Computed values

## NbSi (P213), Ta substituting for Nb, 1 in 16
optB88-vdW results
remark: doubtful: it includes the strain energy of another functional's geometry
substitution energy: 0.04 eV

## A15 V3Pd (Pm-3n), As substituting for V, 1 in 24
r²SCAN results
substitution energy: -0.42 eV

## GaAl3P4 (Pmm2), Hg substituting for Al (site 1 of 2), 1 in 12
vdW-DF-C09 results
remark: doubtful: it includes the strain energy of another functional's geometry
substitution energy: 2.30 eV

## ZrP2O7 (Pnnm), Si substituting for P, 1 in 8
r²SCAN results
substitution energy: 1.01 eV

## FeTa$_{4}$P (P4/mcc, No. 124), zinc on the iron site, 1 of 4 replaced
PBEsol results
substitution energy: 0.66 eV

## PNO (Cc), S substituting for O, 1 in 12
SevenNet-l3i5 (machine-learned potential) results
substitution energy: 3.50 eV

## silicon pyrophosphate (P2$_{1}$/c, No. 14), bismuth on the silicon site, 1 of 4 replaced
r²SCAN+D3(BJ) results
substitution energy: 7.40 eV

## Ta2Si (I4/mcm), W substituting for Si, 1 in 8
r²SCAN+SOC results
remark: doubtful: it includes the strain energy of another functional's geometry
substitution energy: 3.36 eV